According to PBE, half-Heusler BiLuPt(110) surface (9.4 Å film) has a work function of 3.68 eV.
According to PBE, the Nb_Ti defect (3-fold site) in trigonal Al₂C₄Ti₃W₃ (P-3m1, #164) (1 in 12) has a density of states within about 0.4 eV of the Fermi level of 0.362 states/eV per atom.
At the PBE level, face-centered cubic nickel(110) surface (3.7 Å film) shows a work function of 4.14 eV. Experiment gives it a work function of 5.04 eV (fcc, single crystal, (110) face, photoemission).
According to PBEsol, rocksalt indium nitride(001) surface (Fm-3m, #225) (7.0 Å film) has a mean distance to the nearest neighbour of 2.302 Å, a distance between the film's outermost nuclei of 4.613 Å and a shortest distance between two atoms of 2.298 Å.
According to PW91, hexagonal CoCu(11-20) surface (P-6m2, #187) (7.4 Å film) has a work function of 4.46 eV.
According to PBEsol, rhombohedral ordered Ga₀.₄Al₀.₆As(11-20) surface (R3m, #160) (6.1 Å film) (remark: doubtful: it includes the strain energy of another functional's geometry) has a surface energy of 0.84 J/m².
According to HSE06, orthorhombic AsIn₂N(100) surface (Pmn2₁, #31) (3.9 Å film) has a theoretical band gap of 2.37 eV.
At the PET-OMAD-S (machine-learned potential) level, rhombohedral CSi₃ (R3m, #160) shows a formation energy of 0.24 eV per atom.
According to PET-MAD-S 1.6 (machine-learned potential), Na8Tl2Cl3F5Br2 (Pm) (remark: doubtful: the cell and its end members may not have kept one structure) has an energy of mixing from Na4TlCl4Br and Na4TlF4Br in the R-3m structure of 27.26 meV/atom.
According to r²SCAN, the V_O⁰ defect (3-fold site) in tetragonal ordered Hf₀.₂₅Zr₀.₅Ti₀.₂₅O₂ (I-4, #82) (24-atom cell) has a theoretical widest gap near the Fermi level of 2.533 eV and a theoretical gap between filled and empty levels of 0.699 eV.
According to PBE, tetragonal MnNaP(100) surface (P4/nmm, #129) (5.6 Å film) has a surface energy of 0.94 J/m².
At the PBE level, CrSi2-type tantalum digermanide(0001) surface (11.4 Å film) shows a surface energy of 1.72 J/m².
According to MACE-MPA-0 (machine-learned potential), orthorhombic MnNb₂P₂Ti (Pmn2₁, #31) has a formation energy of -0.90 eV per atom.
At the PBE+D3(BJ) level, N substituting for C in a sheet of C (1 in 32) (remark: doubtful: the moment doesn't fit the electron count, so bands are partly filled on this k-mesh) shows a net spin moment of the cell of 0.556 μB and a largest spin moment on one atom of 0.076 μB.
At the PBE level, the (110) surface of Ru2IrAg (Pmmm) (8.9 Å film) shows a mean distance to the nearest neighbour of 2.624 Å, a distance between the film's outermost nuclei of 7.224 Å and a shortest distance between two atoms of 2.530 Å.
According to PBE+D3(BJ), zeta′-Au₅Sn has a density of states within about 0.4 eV of the Fermi level of 0.282 states/eV per atom.
At the PBEsol level, Pb2ZrRuO6 (I4/m) shows a net magnetic moment of 0.20 μB per atom.
According to PBEsol, orthorhombic Al₂NiPt(100) surface (Pmn2₁, #31) (4.1 Å film) (remark: doubtful: it includes the strain energy of another functional's geometry) has a surface energy of 1.92 J/m².
According to AM05, tetragonal Co₂MoSi₂V (P-4m2, #115) has a net magnetic moment of 0.00 μB per atom.
At the MACE-MPA-0+D3(BJ) (machine-learned potential) level, orthorhombic ordered Ba₀.₅Sr₀.₅Zr₀.₅Ti₀.₅O₃ (Pmmm, #47) (remark: doubtful: the cell and its end members may not have kept one structure) shows an energy of mixing from Ba2ZrTiO6 and Sr2ZrTiO6 in the P4/mmm structure of 2.575 meV/atom.
At the PBE level, trigonal ordered Sc₀.₅Al₀.₅N(11-20) surface (P3m1, #156) (5.0 Å film) shows an ionization potential of 4.06 eV.
According to SCAN, the V_Ga⁰ defect (site 1 of 2) in trigonal AlGa₂N₃ (P3m1, #156) (24-atom cell) has a theoretical gap between filled and empty levels of 0.312 eV.
According to PBE, the (0001) surface of InGaO3 (R-3) (9.4 Å film) has an ionization potential of 6.40 eV.
At the PBEsol level, orthorhombic CoFeNi(010) surface (Imm2, #44) (8.8 Å film) shows a density of states within about 0.2 eV of the Fermi level of 1.178 states/eV per atom, a spin polarisation near the Fermi level of -69.14 % and a largest spin moment on one atom of 2.834 μB.